Task: estimate the r²SCAN result for the Mössbauer hyperfine parameters of 119Sn in Y2NiSn6 (Cmmm).
Answer: mean IS (vs. CaSnO3 or SnO2) 2.07 mm/s

Task: estimate the r²SCAN result for the Mössbauer hyperfine parameters of 119Sn in Ca2Ni2Sn3 (C2/m).
Answer: mean IS (vs. CaSnO3 or SnO2) 1.85 mm/s